{"compound": "gaseous W(O)Et4", "system": "name: tetraethyloxotungsten", "method": "binary-encounter-Bethe (BEB) theory on Hartree-Fock orbitals with an ωB97M-V threshold", "remark": "not checked against measurements", "electron-impact total ionization cross section (TICS) at 70 eV [Å²]": 27.9, "electron-impact total ionization cross section (TICS) at 100 eV [Å²]": 27.3, "electron-impact total ionization cross section (TICS) at 200 eV [Å²]": 21.8, "electron-impact total ionization cross section (TICS) at 500 eV [Å²]": 12.9, "electron-impact total ionization cross section (TICS) at 1000 eV [Å²]": 7.81}
{"compound": "gaseous Ni(C2H4)(CO)2", "system": "name: dicarbonyl(ethylene)nickel", "method": "binary-encounter-Bethe (BEB) theory on G0W0 levels//ωB97X-D3(BJ)", "remark": "not checked against measurements", "electron-impact total ionization cross section (TICS) at 70 eV [Å²]": 15.3, "electron-impact total ionization cross section (TICS) at 100 eV [Å²]": 15.7, "electron-impact total ionization cross section (TICS) at 200 eV [Å²]": 13.8, "electron-impact total ionization cross section (TICS) at 500 eV [Å²]": 8.93, "electron-impact total ionization cross section (TICS) at 1000 eV [Å²]": 5.67}
{"compound": "gaseous MoBr3", "system": "name: molybdenum tribromide", "method": "binary-encounter-Bethe (BEB) theory on G0W0 levels//ωB97X-D3(BJ)", "remark": "not checked against measurements", "electron-impact total ionization cross section (TICS) at 70 eV [Å²]": 17.9, "electron-impact total ionization cross section (TICS) at 100 eV [Å²]": 16.8, "electron-impact total ionization cross section (TICS) at 200 eV [Å²]": 12.7, "electron-impact total ionization cross section (TICS) at 500 eV [Å²]": 7.21, "electron-impact total ionization cross section (TICS) at 1000 eV [Å²]": 4.30}
{"compound": "gaseous Se(NHMe)(NEtMe)", "system": "name: (ethylmethylamido)(methylamido)selenium", "method": "binary-encounter-Bethe (BEB) theory on G0W0 levels//ωB97X-D3(BJ)", "remark": "not checked against measurements", "electron-impact total ionization cross section (TICS) at 70 eV [Å²]": 21.7, "electron-impact total ionization cross section (TICS) at 100 eV [Å²]": 20.9, "electron-impact total ionization cross section (TICS) at 200 eV [Å²]": 16.3, "electron-impact total ionization cross section (TICS) at 500 eV [Å²]": 9.45, "electron-impact total ionization cross section (TICS) at 1000 eV [Å²]": 5.70}
{"compound": "gaseous GeMe3(SiMe3)", "system": "name: trimethyl(trimethylsilyl)germane", "method": "binary-encounter-Bethe (BEB) theory on G0W0 levels//ωB97X-D3(BJ)", "remark": "not checked against measurements", "electron-impact total ionization cross section (TICS) at 70 eV [Å²]": 27.3, "electron-impact total ionization cross section (TICS) at 100 eV [Å²]": 25.9, "electron-impact total ionization cross section (TICS) at 200 eV [Å²]": 19.8, "electron-impact total ionization cross section (TICS) at 500 eV [Å²]": 11.3, "electron-impact total ionization cross section (TICS) at 1000 eV [Å²]": 6.74}
{"compound": "gaseous GaCl2(hmds)", "system": "name: (bis(trimethylsilyl)amido)dichlorogallium", "method": "binary-encounter-Bethe (BEB) theory on Hartree-Fock orbitals with an ωB97M-V threshold", "remark": "not checked against measurements", "electron-impact total ionization cross section (TICS) at 70 eV [Å²]": 32.7, "electron-impact total ionization cross section (TICS) at 100 eV [Å²]": 31.8, "electron-impact total ionization cross section (TICS) at 200 eV [Å²]": 25.1, "electron-impact total ionization cross section (TICS) at 500 eV [Å²]": 14.8, "electron-impact total ionization cross section (TICS) at 1000 eV [Å²]": 8.99}
{"compound": "gaseous PCl2(hmds)", "system": "name: (bis(trimethylsilyl)amino)dichlorophosphine", "method": "binary-encounter-Bethe (BEB) theory on G0W0 levels//ωB97X-D3(BJ)", "remark": "not checked against measurements", "electron-impact total ionization cross section (TICS) at 70 eV [Å²]": 38.4, "electron-impact total ionization cross section (TICS) at 100 eV [Å²]": 36.7, "electron-impact total ionization cross section (TICS) at 200 eV [Å²]": 28.2, "electron-impact total ionization cross section (TICS) at 500 eV [Å²]": 16.1, "electron-impact total ionization cross section (TICS) at 1000 eV [Å²]": 9.68}
{"compound": "gaseous CFI", "system": "name: fluoroiodomethylene", "method": "binary-encounter-Bethe (BEB) theory on G0W0 levels//ωB97X-D3(BJ)", "remark": "not checked against measurements", "electron-impact total ionization cross section (TICS) at 70 eV [Å²]": 8.03, "electron-impact total ionization cross section (TICS) at 100 eV [Å²]": 7.71, "electron-impact total ionization cross section (TICS) at 200 eV [Å²]": 6.06, "electron-impact total ionization cross section (TICS) at 500 eV [Å²]": 3.55, "electron-impact total ionization cross section (TICS) at 1000 eV [Å²]": 2.15}
{"compound": "gaseous SeCl(SH)", "system": "name: chloro(sulfanyl)selenium", "method": "binary-encounter-Bethe (BEB) theory on G0W0 levels//ωB97X-D3(BJ)", "remark": "not checked against measurements", "electron-impact total ionization cross section (TICS) at 70 eV [Å²]": 12.0, "electron-impact total ionization cross section (TICS) at 100 eV [Å²]": 11.2, "electron-impact total ionization cross section (TICS) at 200 eV [Å²]": 8.35, "electron-impact total ionization cross section (TICS) at 500 eV [Å²]": 4.65, "electron-impact total ionization cross section (TICS) at 1000 eV [Å²]": 2.76}
{"compound": "gaseous GaHI2", "system": "name: hydridodiiodogallium", "method": "binary-encounter-Bethe (BEB) theory on G0W0 levels//ωB97X-D3(BJ)", "remark": "not checked against measurements", "electron-impact total ionization cross section (TICS) at 70 eV [Å²]": 14.1, "electron-impact total ionization cross section (TICS) at 100 eV [Å²]": 13.0, "electron-impact total ionization cross section (TICS) at 200 eV [Å²]": 9.73, "electron-impact total ionization cross section (TICS) at 500 eV [Å²]": 5.60, "electron-impact total ionization cross section (TICS) at 1000 eV [Å²]": 3.41}
{"compound": "gaseous MgH(iPr)", "system": "name: hydrido(isopropyl)magnesium", "method": "binary-encounter-Bethe (BEB) theory on G0W0 levels//ωB97X-D3(BJ)", "remark": "not checked against measurements", "electron-impact total ionization cross section (TICS) at 70 eV [Å²]": 13.1, "electron-impact total ionization cross section (TICS) at 100 eV [Å²]": 12.3, "electron-impact total ionization cross section (TICS) at 200 eV [Å²]": 9.27, "electron-impact total ionization cross section (TICS) at 500 eV [Å²]": 5.24, "electron-impact total ionization cross section (TICS) at 1000 eV [Å²]": 3.13}
{"compound": "gaseous SnMe3(NHMe)", "system": "name: trimethyl(methylamido)tin", "method": "binary-encounter-Bethe (BEB) theory on G0W0 levels//ωB97X-D3(BJ)", "remark": "not checked against measurements", "electron-impact total ionization cross section (TICS) at 70 eV [Å²]": 20.0, "electron-impact total ionization cross section (TICS) at 100 eV [Å²]": 19.1, "electron-impact total ionization cross section (TICS) at 200 eV [Å²]": 14.8, "electron-impact total ionization cross section (TICS) at 500 eV [Å²]": 8.47, "electron-impact total ionization cross section (TICS) at 1000 eV [Å²]": 5.08}